DFT results

When Ag migration along a Σ3 [1-10](112) symmetric tilt boundary of bcc-Mo is calculated with r2SCAN (remark: this method missed its lab check), the energy of Ag in the substitutional position above its ground-state configuration there is 0.00 eV and the energy of the Ag_Mo–V_Mo pair relative to the most stable Ag state there is 2.29 eV. We ran PBEsol on Ag diffusion along the coincidence interface of Rh(111) with Al-terminated α-Al2O3(0001) (matched at 3:1 surface cells, rotated by 30°, Al2O3 strained by -2.2% and -2.2%) (remark: the same calculation in r2SCAN missed its lab check; an idealized interface; the cell's two interfaces act on each other across the thin layer) and found that its energy of Ag in the substitutional position above its ground-state configuration there is 0.00 eV and its energy of the Ag_Rh–V_Rh pair relative to the most stable Ag state there is 0.44 eV.